Computed values

| formula | space group | method | result |
|---|---|---|---|
| MgGaAl4 | Cmcm | r²SCAN | width of the spectral range with hyperbolic behavior 0.00 eV; C* value in CIELAB colour space 0.0; CIELAB L* 97; redness (a*) 0.00; b* 0.0; smallest principal plasma frequency ħω_p 7.49 eV |
| CrGaSe2 | No. 166 | r²SCAN | bulk modulus B_0 51 GPa |